First-principles data

1. Ru2GeSi (P2_1, #4): PET-OMat-S (machine-learned potential) K_0 179 GPa
2. TiCuAl (P3m1, #156): PET-OMAD-S (machine-learned potential) K_0 111 GPa